Compound	Symmetry	System	Theory	Result
Ru3NbTaTi	Pmm2, #25	-	GGA-PBEsol	maximum distance from Nb to its first-shell neighbors 3.276 Å
NbV2TiO8	Pm, #6	+3% axial strain in the [001] direction	GGA-PBEsol	maximum distance from Nb to its first-shell neighbors 1.999 Å; avg. transverse strain ε_T -1.059 %